aqueous [Ce(C6H8N3O2)(H2O)7]²⁺ (tricapped trigonal prismatic, doublet, ligand bound by 1 amine N and 1 carboxyl O, protonated at ring N; ligand, in any protonation state: L-histidinate) was studied in ωB97M-V/SMD//B3LYP-D4 with no outer waters, where its IAO partial charge of Ce equals 1.42 e, its intrinsic atomic orbital charge on the L-histidinate ligand equals -0.40 e, its average intrinsic atomic orbital (IAO) charge per coordinated water molecule equals 0.14 e, its highest IAO charge on any H atom equals 0.426 e and its spin population on Ce equals 1.01.